* Rb2CuAgZn2S4 in C2/m: rSCAN (remark: doubtful: it includes the strain energy of another functional's geometry) alloy formation enthalpy from the Cmme parent compounds RbAgZnS2 and RbCuZnS2 -1.075 meV/atom